Computed values

crystal	space group	method	result	experiment
tetragonal Rh4In3Ga	P4/mmm	DFT-r2SCAN	per-atom electron population of the occupied Ga(4s) states 1.0; E_F-referenced center of mass of the occupied Ga 4s partial DOS -7.80 eV; per-atom electron population of the occupied Ga(4p) states 2.0; E_F-referenced center of mass of the occupied Ga 4p partial DOS -4.37 eV	-
trigonal CoTa2O6	P321	r²SCAN+U	effective hole mass parallel to the ab plane 20 m0; effective mass of holes in the c direction 4.7 m0	-
orthorhombic Y4BiSe3	Cmmm	r²SCAN+rVV10	shear elastic modulus 41.8 GPa; Young's modulus 107 GPa; Poisson's ratio (μ) 0.27; mass density 6.53 g/cc; bulk modulus (K) 78.4 GPa; universal anisotropic index 2.1	-
rhombohedral CaAg2Al	R-3m	DFT-r2SCAN	formation energy from the elements -0.24 eV/atom	-
tetragonal Ca3Ag2	P4/mbm	DFT-r2SCAN	visible transmittance T_vis at a film thickness of 10 nm 51 %; spectral width of the indefinite-permittivity range 0.00 eV; average interband dielectric loss factor ε″ over the 800–2500 nm band 36	-
high-temperature Ru2Ge3	-	DFT-HSE06	theoretical bandgap 0.78 eV	band gap = 0.34 eV (tetragonal (high-temperature), high-temperature phase, from resistivity, resistivity vs temperature)
monoclinic Ca3Sm2PuN6	C2/m	DFT-r2SCAN	effective density of states for holes at T = 300 K 4e+19 cm⁻³; energy separation to the next valence band of the same spin 0.74 eV; energy separation between the spin-up and spin-down valence-band maxima 0.97 eV	-
tetragonal La5Sb2NSe	P4/mmm	r²SCAN+rVV10	mean Bader atomic volume of lanthanum 24.8 Å3; mean Bader atomic volume of antimony 44.1 Å3; mean Bader atomic volume of nitrogen 14.3 Å3; mean Bader atomic volume of selenium 39.6 Å3	-
triclinic Ca2Bi2O5	P-1	DFT-r2SCAN	elastic stiffness C44 33.2 GPa; elastic stiffness C55 32.5 GPa; elastic stiffness C66 20.3 GPa; elastic stiffness C14 -4.5 GPa; elastic stiffness C15 0.5 GPa; elastic stiffness C16 5.9 GPa	-
trigonal Ca6Mg2In	P-3m1	DFT-r2SCAN	spectral width of the indefinite-permittivity range 0.00 eV; average interband dielectric loss factor ε″ over the 800–2500 nm band 32	-
cubic MnFe3S4	P-43m	DFT-r2SCAN	shear elastic modulus 22.0 GPa; Young's modulus 54.9 GPa; Poisson's ratio (μ) 0.25; mass density 3.66 g/cc; bulk modulus (K) 36.6 GPa; universal anisotropic index 0.19	-
TiAs2	I4/mcm	DFT-r2SCAN	plasma energy 2.28 eV; square root of the mean-square Fermi velocity 3.99 ×10⁵ m/s; λ × ρ_0 38.9 ×10⁻¹⁶ Ω m²; smallest intraband plasma frequency 1.99 eV; highest plasma frequency ω_p in any direction 2.77 eV; ρ × λ (best axis) 27.3 ×10⁻¹⁶ Ω m²	-
trigonal Ta2W	P-3m1	DFT-r2SCAN	real part of the dielectric constant at a wavelength of 633 nm 0.85; imaginary permittivity ε″ at 633 nm 18	-
PaPdPN	P4/nmm	DFT-r2SCAN	avg. Bader charge (Pa) 2.36 e; avg. Bader charge (Pd) -0.18 e; avg. Bader charge (P) -0.66 e; avg. Bader charge (N) -1.53 e	-
Zr12In3Bi	Pmmm	DFT-r2SCAN	maximum ρλ over the transport axes 24.5 ×10⁻¹⁶ Ω m²; transport spin polarisation 11 %	-
triclinic MgCoFe2Ti3(PO4)6	P1	r²SCAN+U	net magnetization 0.23 T	-